Calculated properties

## BaMnSe2 (P21/c)
r2SCAN+rVV10 results
remark: without LO-TO splitting
highest-frequency Γ mode without LO–TO splitting: 258 cm^-1

## monoclinic gadolinium pyrosilicate (C2/m)
r²SCAN results
remark: without LO-TO splitting
highest-frequency Γ mode without LO–TO splitting: 1064 cm^-1

## monoclinic Sr₂GdBiO₆ (P2₁/c)
r²SCAN results
remark: without LO-TO splitting
highest-frequency Γ mode without LO–TO splitting: 648 cm^-1

## orthorhombic tin monosulfide (Cmc2₁)
r2SCAN+rVV10 results
remark: without LO-TO splitting
highest-frequency Γ mode without LO–TO splitting: 237 cm^-1

## orthorhombic Hg₂BeTe₃ (Cmc2₁)
r2SCAN+rVV10 results
remark: without LO-TO splitting
highest-frequency Γ mode without LO–TO splitting: 444 cm^-1

## natisite-type lithium vanadyl silicate
r2SCAN+U results
remark: without LO-TO splitting
highest-frequency Γ mode without LO–TO splitting: 1004 cm^-1

## rhombohedral Mg₂SeS (R3̄m)
r²SCAN results
remark: without LO-TO splitting
highest-frequency Γ mode without LO–TO splitting: 350 cm^-1

## orthorhombic Y₃IrO₇ (Cmcm)
r²SCAN results
remark: without LO-TO splitting
highest-frequency Γ mode without LO–TO splitting: 745 cm^-1

## monoclinic CaCrF₅ (P2₁/c)
r2SCAN+U results
remark: without LO-TO splitting
highest-frequency Γ mode without LO–TO splitting: 664 cm^-1

## monoclinic MnSc₂S₄ (C2/m)
r²SCAN results
remark: without LO-TO splitting
highest-frequency Γ mode without LO–TO splitting: 352 cm^-1

## rhombohedral Sn₇Te₁₀ (R3̄m)
r2SCAN+rVV10 results
remark: without LO-TO splitting
highest-frequency Γ mode without LO–TO splitting: 169 cm^-1

## Co2FeGa (Fm-3m)
r²SCAN results
remark: without LO-TO splitting
highest-frequency Γ mode without LO–TO splitting: 267 cm^-1